Calculated properties

the fcc Ir(111) / about 5 Å of melt-quenched TiN / fcc Ir(111) junction, the lowest in energy of 3 small samples, listed from the bottom up, close-packed rows parallel, the two leads aligned; r²SCAN (remark: a learned potential made the glass; the film has reacted with the leads); net charge per unit area of the bottom Ir from Bader analysis -4.0 e/nm²; Q<sub>Bader</sub>/A of the TiN 6.9 e/nm²; Bader charge per area on the upper Ir (positive = electron loss) -2.9 e/nm²